DFT results

Formula  Space group  System  Theory  Remark  Result
InPbTi4  Amm2, No. 38  1 + 1 superlattice  PET-OMat-S (machine-learned potential)  -  G_Hill 35.66 GPa; VRH-averaged elastic modulus E 95.36 GPa; max. Γ phonon freq. (computed cell) 243.4 cm-1; VRH Poisson's ratio 0.337; polycrystalline P-wave velocity 4.407 km/s; v_t (polycrystal) 2.185 km/s
AuCuPtTi  I-4m2, No. 119  -  EAM (force field)  doubtful: it relaxed to a cell whose proportions differ from the given one's by over 8%  G_Hill 34.74 GPa; VRH-averaged elastic modulus E 97.32 GPa; elastic stiffness constant C11 192.9 GPa; elastic stiffness constant C12 132.0 GPa; elastic stiffness constant C13 161.4 GPa; elastic stiffness constant C33 185.6 GPa
AlGa2InS2Se2  P3m1, No. 156  1 + 1 superlattice  SevenNet-0+D3(BJ) (machine-learned potential)  -  G_Hill 14.82 GPa; VRH-averaged elastic modulus E 37.52 GPa; elastic stiffness constant C11 80.59 GPa; elastic stiffness constant C12 30.18 GPa; elastic stiffness constant C13 5.89 GPa; elastic stiffness constant C33 31.48 GPa
As4CrMo  P-6m2, No. 187  1 + 1 superlattice  MACE-MPA-0 (machine-learned potential)  doubtful: it relaxed to a cell whose proportions differ from the given one's by over 8%  G_Hill 30.33 GPa; VRH-averaged elastic modulus E 82.00 GPa; max. Γ phonon freq. (computed cell) 232.7 cm-1; VRH Poisson's ratio 0.352; polycrystalline P-wave velocity 4.346 km/s; v_t (polycrystal) 2.078 km/s
Au2GaHf2In  R3m, No. 160  2 + 2 superlattice  DFT (PBEsol)  -  G_Hill 56.45 GPa; VRH-averaged elastic modulus E 148.3 GPa; VRH Poisson's ratio 0.313; polycrystalline P-wave velocity 4.071 km/s; v_t (polycrystal) 2.123 km/s; elastic-constant Debye temperature T_D 257.7 K
Al4Rh  I4/m, No. 87  -  MACE-MPA-0 (machine-learned potential)  -  G_Hill 33.74 GPa; VRH-averaged elastic modulus E 93.08 GPa; elastic stiffness constant C11 183.2 GPa; elastic stiffness constant C12 102.2 GPa; elastic stiffness constant C13 103.2 GPa; elastic stiffness constant C33 175.1 GPa
BiIn2O6Y  P-6m2, No. 187  2 + 2 superlattice  MACE-MPA-0 (machine-learned potential)  -  G_Hill 51.43 GPa; VRH-averaged elastic modulus E 137.2 GPa; VRH Poisson's ratio 0.334; polycrystalline P-wave velocity 5.491 km/s; v_t (polycrystal) 2.742 km/s; elastic-constant Debye temperature T_D 370.2 K
AuIr3Ni  P2/m, No. 10  1 + 1 superlattice  PET-OMat-S (machine-learned potential)  -  G_Hill 109.3 GPa; VRH-averaged elastic modulus E 285.5 GPa; VRH Poisson's ratio 0.306; polycrystalline P-wave velocity 4.527 km/s; v_t (polycrystal) 2.395 km/s; elastic-constant Debye temperature T_D 326.8 K
CoFe4NiPt6  P4/mmm, No. 123  1 + 1 superlattice  EAM (force field)  -  G_Hill 57.92 GPa; VRH-averaged elastic modulus E 159.5 GPa; elastic stiffness constant C11 320.6 GPa; elastic stiffness constant C12 149.8 GPa; elastic stiffness constant C13 197.3 GPa; elastic stiffness constant C33 228.6 GPa
SSe2TeZn4  I-4, No. 82  1 + 1 superlattice  Stillinger-Weber (force field)  -  G_Hill 33.28 GPa; VRH-averaged elastic modulus E 87.11 GPa; max. Γ phonon freq. (computed cell) 415.4 cm-1; VRH Poisson's ratio 0.309; polycrystalline P-wave velocity 4.853 km/s; v_t (polycrystal) 2.553 km/s
AgCuIn2Te4  Pm, No. 6  1 + 1 superlattice  PET-OMat-S (machine-learned potential)  -  G_Hill 13.15 GPa; VRH-averaged elastic modulus E 35.32 GPa; max. Γ phonon freq. (computed cell) 173.9 cm-1; VRH Poisson's ratio 0.343; polycrystalline P-wave velocity 3.113 km/s; v_t (polycrystal) 1.521 km/s
GaLaMgY  P4mm, No. 99  -  PET-OMat-S (machine-learned potential)  -  G_Hill 20.81 GPa; VRH-averaged elastic modulus E 53.63 GPa; elastic stiffness constant C11 57.71 GPa; elastic stiffness constant C12 39.49 GPa; elastic stiffness constant C13 35.48 GPa; elastic stiffness constant C33 47.77 GPa
K6OSSe  P3m1, No. 156  1 + 1 superlattice  MACE-MPA-0 (machine-learned potential)  -  G_Hill 12.39 GPa; VRH-averaged elastic modulus E 30.99 GPa; max. Γ phonon freq. (computed cell) 284.2 cm-1; VRH Poisson's ratio 0.250; polycrystalline P-wave velocity 3.987 km/s; v_t (polycrystal) 2.301 km/s
Au2NiRu  P4mm, No. 99  -  PET-OMat-S (machine-learned potential)  -  G_Hill 45.46 GPa; VRH-averaged elastic modulus E 125.1 GPa; elastic stiffness constant C11 270.6 GPa; elastic stiffness constant C12 122.0 GPa; elastic stiffness constant C13 139.0 GPa; elastic stiffness constant C33 190.3 GPa
CuFePd2  P4/mmm, No. 123  -  MACE-MPA-0 (machine-learned potential)  -  G_Hill 59.04 GPa; VRH-averaged elastic modulus E 157.6 GPa; elastic stiffness constant C11 232.1 GPa; elastic stiffness constant C12 86.85 GPa; elastic stiffness constant C13 147.7 GPa; elastic stiffness constant C33 214.2 GPa
LiNaO6Ta2  R3, No. 146  1 + 1 superlattice  SevenNet-l3i5 (machine-learned potential)  -  G_Hill 65.05 GPa; VRH-averaged elastic modulus E 161.4 GPa; max. Γ phonon freq. (computed cell) 903.7 cm-1; VRH Poisson's ratio 0.241; polycrystalline P-wave velocity 5.247 km/s; v_t (polycrystal) 3.066 km/s